DFT results

| Crystal | Case | Method | Remark | Result |
|---|---|---|---|---|
| a 3-atom W cluster on fluorinated α-Al2O3(0001), with 15.3 bridging F per nm² | lowest flat-lying form | r²SCAN+rVV10 | the flat form isn't level | shortest W-W bond length in the cluster 2.24 Å; distance to the nearest surface F atom 2.58 Å; overall charge state of the cluster from Bader charge analysis 0.09 e; m<sub>s</sub> of the cluster (Hirshfeld, net) 0.1 μB; adhesion energy relative to the free cluster frozen in its supported geometry (positive = bound) 0.42 eV |
| 4-atom tungsten nucleus on clean θ-TaN(0001) (Ta-terminated) | lowest heaped or upright form | PBEsol | - | shortest W-W bond length in the cluster 2.36 Å; distance to the nearest surface Ta atom 2.69 Å; overall charge state of the cluster from Bader charge analysis -0.86 e; m<sub>s</sub> of the cluster (Hirshfeld, net) 0.0 μB; adhesion energy relative to the free cluster frozen in its supported geometry (positive = bound) 15.66 eV |